Calculated properties

Rb2Al2Sb3 (C2/m) was studied in r²SCAN+rVV10, where its square root of the per-axis mean-square displacement (MSD) of Rb at 298 K equals 0.157 Å, its square root of the per-axis mean-square displacement (MSD) of Al at 298 K equals 0.127 Å and its square root of the per-axis mean-square displacement (MSD) of Sb at 298 K equals 0.133 Å.

Within DFT-r2SCAN, Ca2BN2H (Pnma) is found to have a frequency of the most intense IR-active phonon of 1752 1/cm, an IR intensity of the most intense mode of 1369 km/mol, an IR intensity summed over all modes of 6669 km/mol and a largest ωLO among the polar modes of 1811 1/cm.

AlPoBr (P2_1/c, No. 14) was studied in r²SCAN+rVV10, where its avg. on-site spring constant k of Al equals 142 N/m, its avg. on-site spring constant k of Po equals 110 N/m and its avg. on-site spring constant k of Br equals 69 N/m.

A15 Nb3Rh (at 300 K) was studied in DFT-r2SCAN (remark: metallic, and in good metals electrons carry most of the heat; the lattice part leaves out scattering by electrons, so may be too high), where its κel at 300 K from the Wiedemann–Franz relation equals 23 W m-1 K-1, its lattice thermal conductivity κL equals 36 W m-1 K-1, its lattice contribution to thermal conductivity in the isotopically pure limit equals 36 W m-1 K-1, its κph with boundary scattering for 100 nm grains equals 21 W m-1 K-1, its lattice heat diffusivity equals 15 mm²/s, its isochoric heat capacity per unit volume equals 2.30 MJ/(m³ K) and its mode-heat-capacity-weighted average anharmonic linewidth as a percentage of frequency equals 0.24.

calcium hydride bromide (P4/nmm, No. 129) was studied in r²SCAN+rVV10, where its square root of the per-axis mean-square displacement (MSD) of Ca at 0 K equals 0.053 Å, its square root of the per-axis mean-square displacement (MSD) of H at 0 K equals 0.136 Å and its square root of the per-axis mean-square displacement (MSD) of Br at 0 K equals 0.048 Å.

Within r²SCAN+rVV10, orthorhombic tungsten telluride is found to have a ΔVZP/V_static of 0.17 % of volume, a volume V at T = 300 K of 26.51 Å3/atom, a density at 300 K of 9.17 g/cm³, a static bulk modulus B0 of 30 GPa, a bulk modulus B at 0 K of 29 GPa and a bulk modulus B at 300 K of 28 GPa. Experimentally, it has a density of 9.49 g/cm³ (orthorhombic).

Conduction electrons in Mg2ScNbN4 (magnesium scandium niobium nitride) (P2/m, No. 10) was studied in HSE06 + spin-orbit coupling, where its max. power factor/τ (T = 300 K) equals 3.3 ×10¹⁰ W/(m K² s), its max. power factor/τ (T = 600 K) equals 11 ×10¹⁰ W/(m K² s) and its max. power factor/τ (T = 900 K) equals 23 ×10¹⁰ W/(m K² s).

AuAsS (Pca21) (at 600 K) was studied in r²SCAN+rVV10, where its frequency at 50% cumulative lattice thermal conductivity equals 36 1/cm and its frequency at 90% cumulative lattice thermal conductivity equals 82 1/cm.